Computed values

## Sc2ZnAl3 (Fmmm)
r2SCAN meta-GGA results
atomic volume: 18 Å³/atom

## C$_{16}$H$_8$Br$_2$O$_4$ (C2/c)
r2SCAN+rVV10 results
atomic volume: 11 Å³/atom